* SnMgPb3S5 (I4mm, #107), +2% (100) biaxial strain: SevenNet-l3i5 (machine-learned potential) volume 26 Å³ per atom